formula	symmetry	system	functional	result
cobalt nickel silicide Co₃Ni₂Si₁₀	C2/m, No. 12	Vac_{Si}⁰ center (site 2 of 5), supercell size: 45 atoms, reference: pure elements	DFT-PBEsol	E_form 2.34 eV
diamond-cubic Ge (0 0 1)	Fd3̄m, No. 227	8.5 Å film with H-terminated surfaces	optB88-vdW	ionization potential (IP) 4.97 eV